{"formula": "cubic Ca2MgIn intermetallic", "sg": "Fm-3m", "xc": "r2SCAN", "real part of the relative permittivity at 633 nm": -1.8, "dielectric loss factor ε″ at 633 nm wavelength": 23}
{"formula": "orthorhombic magnesium cobalt iron oxide (Mg14CoFeO16)", "sg": "Pmmm", "xc": "r2SCAN", "mean Co spin magnetic moment including the spin polarization it induces [μ_B]": 2.9, "mean Fe spin magnetic moment including the spin polarization it induces [μ_B]": 3.89}
{"formula": "CsRb3In2Br6", "sg": "C2/m", "xc": "r2SCAN+rVV10", "electron effective mass along b [m0]": 0.40, "electron m* at 3° relative to the a–b plane normal [m0]": 0.63, "electron effective mass at 3° from the a axis [m0]": 1.4}
{"formula": "BaSrYWO6", "sg": "P-1", "xc": "r2SCAN+U", "W–O nearest-neighbor distance [Å]": 1.92, "Y–O nearest-neighbor distance [Å]": 2.19, "Sr–O nearest-neighbor distance [Å]": 2.58, "Ba–O nearest-neighbor distance [Å]": 2.75}
{"formula": "orthorhombic AuGe3Te4", "sg": "Imm2", "xc": "r2SCAN+rVV10", "reflectance at 450 nm [%]": 75, "reflectance at 550 nm [%]": 75, "reflectance at 633 nm [%]": 76, "reflectance at 650 nm [%]": 76}
{"formula": "monoclinic Ag5Sn intermetallic", "sg": "C2", "xc": "r2SCAN", "C46 [GPa]": -1.1}
{"formula": "tetragonal Cu2AuZn intermetallic", "sg": "P4/mmm", "xc": "r2SCAN", "Cu 3d partial density of states at the Fermi level per eV per Cu atom": 0.099, "Au 5d partial density of states at the Fermi level per eV per Au atom": 0.090, "Zn 3d partial density of states at the Fermi level per eV per Zn atom": 0.005}
{"formula": "orthorhombic titanium tantalum phosphide (Ti5Ta5P6)", "sg": "Amm2", "xc": "r2SCAN", "Ti–P nearest-neighbor distance [Å]": 2.48, "Ta–P nearest-neighbor distance [Å]": 2.50, "first-neighbor distance r(Ti–Ti) [Å]": 2.53}
{"formula": "tetragonal manganese gallium ruthenium oxide (MnGaRuO6)", "sg": "P4_2nm", "xc": "r2SCAN+U", "ρλ product along the least favorable axis [×10⁻¹⁶ Ω m²]": 899, "current spin polarisation P [%]": 51}
{"formula": "monoclinic C20H12B2Br2", "sg": "P2_1/c", "xc": "r2SCAN+rVV10", "hole effective mass at 3° from the normal to the bc plane [m0]": 1.7, "hole mass 3° off the c-axis [m0]": 8.0}
{"formula": "triclinic Cu3SeI", "sg": "P1", "xc": "HSE06", "theoretical E_g^dir [eV]": 1.28, "theoretical fundamental gap including spin–orbit effects [eV]": 1.27, "theoretical smallest direct gap including spin–orbit coupling (SOC) [eV]": 1.27}
{"formula": "cubic rubidium calcium zinc fluoride (Rb2CaZnF6)", "sg": "Fm-3m", "xc": "HSE06", "theoretical E_g^dir [eV]": 8.37, "theoretical fundamental gap including spin–orbit effects [eV]": 7.99}
{"formula": "orthorhombic rubidium lithium hafnium oxide (RbLiHfO3)", "sg": "Cmcm", "xc": "r2SCAN with spin–orbit coupling", "r2SCAN band gap with spin-orbit coupling [eV]": 4.65}
{"formula": "Y8NiZn2", "sg": "C2/m", "xc": "r2SCAN", "C46 [GPa]": 3.8}
{"formula": "monoclinic Ag5SF2", "sg": "Cm", "xc": "r2SCAN", "real part of the relative permittivity at 633 nm": 3.8, "dielectric loss factor ε″ at 633 nm wavelength": 9.5}
{"formula": "tetragonal PtCu6Au intermetallic", "sg": "P4/mmm", "xc": "r2SCAN", "G [GPa]": 64.5, "modulus of elasticity [GPa]": 172, "Poisson's ratio (μ)": 0.34, "density [g cm⁻³]": 12.6, "bulk modulus under hydrostatic loading [GPa]": 176, "elastic anisotropy (universal index)": 0.98}